Calculated properties

Q: What does r²SCAN with spin–orbit coupling give for Cd3Te2S [P3m1, #156] (remark: The undoped crystal's own electrons and holes change the coefficient by 10 μV/K or more up to 10¹⁸ per cm³ at 600 K and up to 10¹⁹ at 900 K, and the second set's often at heavier doping and lower temperature too. Those values, of which some even have their sign reversed, hang on the gap, and on giving electrons and holes the same relaxation time. r2SCAN usually makes a gap too narrow. HSE06 gives these bands a gap of 0.70 eV)?
A: The intrinsic S_aa(300 K) is -108 μV/K, the intrinsic S_aa(600 K) is -74 μV/K, the intrinsic S_aa(900 K) is -63 μV/K, the Seebeck tensor component S_cc at 300 K without doping is -649 μV/K, the Seebeck tensor component S_cc at 600 K without doping is -391 μV/K and the Seebeck tensor component S_cc at 900 K without doping is -305 μV/K.

Task: estimate the HSE06 with spin–orbit coupling result for Ba2TeSe3 [Immm, #71].
Answer: intrinsic S_aa(300 K) 21 μV/K, intrinsic S_aa(600 K) 41 μV/K, intrinsic S_aa(900 K) 61 μV/K, intrinsic b-axis thermopower at 300 K -4 μV/K, intrinsic b-axis thermopower at 600 K -5 μV/K and intrinsic b-axis thermopower at 900 K -12 μV/K

Task: estimate the r²SCAN with spin–orbit coupling result for Ag2MgSiTe4 [I-42m] (remark: The undoped crystal's own electrons and holes change the coefficient by 10 μV/K or more up to 10¹⁸ per cm³ at 900 K, and the second set's often at heavier doping and lower temperature too. Those values hang on the gap, and on giving electrons and holes the same relaxation time. r2SCAN usually makes a gap too narrow. HSE06 gives these bands a gap of 1.22 eV).
Answer: intrinsic S_aa(600 K) -331 μV/K, intrinsic S_aa(900 K) -178 μV/K, Seebeck tensor component S_cc at 600 K without doping -171 μV/K and Seebeck tensor component S_cc at 900 K without doping 25 μV/K

Q: What does r²SCAN with spin–orbit coupling give for In5S5Br [Pmn21]?
A: The thermoelectric power of the undoped crystal at 900 K is -130 μV/K.

Q: What does r²SCAN with spin–orbit coupling give for Ba2NCl [R-3m, #166] (remark: The undoped crystal's own electrons and holes change the coefficient by 10 μV/K or more up to 10¹⁸ per cm³ at 900 K, and the second set's often at heavier doping and lower temperature too. Those values hang on the gap, and on giving electrons and holes the same relaxation time. r2SCAN usually makes a gap too narrow. HSE06 gives these bands a gap of 1.88 eV)?
A: The thermoelectric power of the undoped crystal at 600 K is -727 μV/K and the thermoelectric power of the undoped crystal at 900 K is -558 μV/K.

Q: What does r²SCAN with spin–orbit coupling give for CoTbSi3 [I4mm, #107] (remark: The undoped crystal's own electrons and holes change the coefficient by 10 μV/K or more up to 10²¹ per cm³ at 300 K, up to 10²¹ at 600 K and up to 10²¹ at 900 K, and the second set's often at heavier doping and lower temperature too. Those values, of which some even have their sign reversed, hang on the overlap, and on giving electrons and holes the same relaxation time)?
A: The intrinsic S_aa(300 K) is 0 μV/K, the intrinsic S_aa(600 K) is -4 μV/K, the intrinsic S_aa(900 K) is -7 μV/K, the Seebeck tensor component S_cc at 300 K without doping is 6 μV/K, the Seebeck tensor component S_cc at 600 K without doping is 13 μV/K and the Seebeck tensor component S_cc at 900 K without doping is 18 μV/K.

Task: estimate the r²SCAN with spin–orbit coupling result for hexagonal copper(I) phosphide (remark: The undoped crystal's own electrons and holes change the coefficient by 10 μV/K or more up to 10²¹ per cm³ at 300 K, up to 10²¹ at 600 K and up to 10²¹ at 900 K, and the second set's often at heavier doping and lower temperature too. Those values hang on the overlap, and on giving electrons and holes the same relaxation time. r2SCAN can close a real gap).
Answer: intrinsic S_aa(300 K) 47 μV/K, intrinsic S_aa(600 K) 60 μV/K, intrinsic S_aa(900 K) 57 μV/K, Seebeck tensor component S_cc at 300 K without doping 12 μV/K, Seebeck tensor component S_cc at 600 K without doping 5 μV/K and Seebeck tensor component S_cc at 900 K without doping -16 μV/K

Q: What does HSE06 with spin–orbit coupling give for Ba4AsPO [Cmcm, #63]?
A: The intrinsic S_aa(600 K) is -312 μV/K, the intrinsic S_aa(900 K) is -319 μV/K, the intrinsic b-axis thermopower at 600 K is -576 μV/K, the intrinsic b-axis thermopower at 900 K is -437 μV/K, the Seebeck tensor component S_cc at 600 K without doping is -322 μV/K and the Seebeck tensor component S_cc at 900 K without doping is -319 μV/K.